| Compound | Symmetry | System | Theory | Remark | ΔE$_f$ [eV] |
|---|---|---|---|---|---|
| Mo3ReS5Se3 | Cm | neutral S vacancy (site 5 of 5), 24-atom cell, from the pure elements | DFT-HSE06 | doubtful: it includes the strain energy of another functional's geometry | 3.14 |
| AcZn$_2$VN$_4$ | I$\bar{4}$2m | neutral zinc on the nitrogen site, 32-atom supercell, referenced to the pure elements | DFT-r2SCAN | - | 4.40 |
| Ni$_2$Al$_9$ | P2$_1$/c | neutral aluminum on the nickel site, Al-rich environment, 44 atoms per supercell | DFT-HSE06 | doubtful: it includes the strain energy of another functional's geometry | 1.37 |
| Ge$_2$Si$_5$C | P3m1 | neutral carbon on the silicon site (site 4 of 5), 32-atom supercell, referenced to the pure elements | PET-OMAD-S (machine-learned potential) | - | 0.99 |
| SnGe$_8$Si$_3$ | Pmm2 | neutral missing germanium atom (site 6 of 8), 24-atom supercell, referenced to the pure elements | DFT-PBEsol | - | 1.59 |
| Ta2Nb2TiC5 | R3m | neutral C vacancy (next to 3 Nb and 3 Ti), 40-atom cell, from the pure elements | SevenNet-l3i5 (machine-learned potential) | - | 0.50 |
| In$_6$GaAs$_2$Sb$_5$ | Cm | neutral missing antimony atom (site 5 of 5), 42-atom supercell, referenced to the pure elements | DFT-r2SCAN | doubtful | 2.33 |
| Cd$_4$Al$_6$O$_{12}$S | I$\bar{4}$3m | neutral helium at an interstitial site, 46-atom supercell, referenced to the pure elements | MS0 | doubtful: it includes the strain energy of another functional's geometry | 0.33 |
| ordered Nb$_2$W$_{0.5}$Mo$_{2.5}$ | P4/mmm | neutral niobium on the tungsten site, 40-atom supercell, referenced to the pure elements | r2SCAN+SOC | doubtful: it includes the strain energy of another functional's geometry | -0.24 |
| GdBiO$_3$ | Cm | neutral missing oxygen atom (site 4 of 4), 30-atom supercell, referenced to the pure elements | DFT-PBEsol | - | 3.92 |
| SrIrSi | P4/nmm | neutral hydrogen at an interstitial site, 24-atom supercell, referenced to the pure elements | PET-OMat-S (machine-learned potential) | - | -0.51 |
| Au$_4$Cu | C2/m | neutral hydrogen at an interstitial site, Au-rich environment, 30 atoms per supercell | DFT-HSE06 | doubtful: it includes the strain energy of another functional's geometry | 0.86 |